Computed values

amorphous mixed oxide of indium, gallium and zinc in the atomic proportions 2:1:3, O atom (bonded to 3 In and 1 Zn; 3.14 Å from the defect) at an O vacancy (charge 0; the missing O was bonded to 3 In; nearest metals In at 1.9 Å, In at 2.0 Å, In at 2.6 Å, Ga at 2.7 Å and Ga at 3.2 Å) by DFT (r2SCAN) (remark: such values missed their lab check; a learned potential made the glass) => NQCC C_Q for ¹⁷O 2.13 MHz, η_Q 0.32
intermediate of the gas-phase reaction CoCp2 + Si(OH)3(Si(OH)3) → Co(Si(OH)3)Cp + Si(OH)3(cyclo[CHCHCHCHCH]), doublet, whose only reacting bonds are the old Co-C and the new Co-Si; second reactant: a molecular model of an oxygen vacancy, which is an Si-Si bond; surface modeled: silica by r²SCAN-D4//ωB97X-D3(BJ) (remark: not checked against measurements) => enthalpy relative to the separated reactants at 298 K -9.8 kJ/mol
Aurivillius-phase Ta₂Bi₂SrO₉ [Cmc2₁], Fe incorporated on the Ta sublattice, chemical potentials referenced to the elemental phases by hybrid DFT (HSE06) (remark: a hybrid suits this metal reservoir poorly; not checked against measurements) => formation energy (E_F = E_g/2) 6.48 eV, lowest-formation-energy charge state at midgap -2 e, charge-state +2 formation energy (E_F at the VB maximum) 6.39 eV, charge-state -1 formation energy (E_F at the VB maximum) 9.27 eV, charge-state -2 formation energy (E_F at the VB maximum) 10.23 eV, charge-state -3 formation energy (E_F at the VB maximum) 13.54 eV
amorphous Ga-Zn oxide (Ga:Zn = 1:1), Ga atom (bonded to 4 O; to 5 O without the defect; 3.05 Å from the defect) at an O vacancy holding one H (charge -1; as H on metal; the missing O was bonded to 1 Ga and 3 Zn; nearest metals Ga at 1.8 Å, Zn at 2.6 Å, Zn at 2.6 Å, Zn at 2.7 Å and Ga at 2.8 Å) by DFT (r2SCAN) (remark: such values missed their lab check; a learned potential made the glass; metals trap two of the electrons; includes a lasting rearrangement of the glass) => ⁷¹Ga quadrupole coupling constant (C_Q) 22.3 MHz, η_Q 0.45
HfSiO₄ [I4₁/amd], defect pair of P incorporated on the Si sublattice and F incorporated on the O sublattice, lowest-energy configuration for each charge state by DD-r²SCAN (remark: not checked against measurements) => V_rel (q = -4, E_F = VBM) 16.5 Å^3, ΔV_rel (q = -4, E_F = E_C) 1.0 Å^3, strain derivative of the defect formation energy, dE_f/dε, for biaxial tension in the (001) plane, q = -4, E_F at the VBM -225 meV/%, strain derivative of the defect formation energy for uniaxial stress along [100] (tensile strain positive), charge state -4, E_F at the VBM, minimum over defect orientations -144 meV/%, strain coefficient of the formation energy (tension positive) for uniaxial loading along [100] with free lateral relaxation, most positive over orientations, charge -4, Fermi level at E_V -69 meV/%
CdTe:Sb (F-43m, N_Sb = 4.5×10²⁰ cm⁻³, 3.12% of Te sites), non-SOC calculation, ordered array of charge-neutral dopants, undoped r2SCAN+rVV10 cell parameters by LAK on r²SCAN geometries (remark: not checked against measurements) => free-hole count per dopant 1
H-saturated Si(100)-2×1 (two H per dimer, one on each Si), band of the C-N stretch of N bonded to C and Mo (mixed with the rock of CH3 bonded to C; skeletal bend at C bonded to three C and N; the 2nd highest in wavenumber of 3 such; one mode per cell) at the reacting site after the step Si-H* + Mo(NtBu)2(NMe2)2 → Si-Mo(NtBu)2(NMe2)* + HNMe2, cell covering 1.2 square nanometres by rev-vdW-DF2 (remark: the product may have lower forms) => avg. bond length (stretching bonds) 1.452 angstrom
α-quartz SiO2 [P3221], B on O's site, in the growth that favours it most, with chemical potentials relative to the elements of -0.12 eV for B and -4.53 eV for O by r²SCAN with HSE06 band edges (remark: an unsure finite-size correction; not checked against measurements) => charge-state +2 formation energy (E_F at the VB maximum) -1.32 eV